Calculated properties

Within r2SCAN-D4//PBE0-D3(BJ), the gas-phase reaction SnMe4 → SnMe3 + Me is found to have a bond dissociation enthalpy, ΔH_298 of 266.1 kJ mol⁻¹.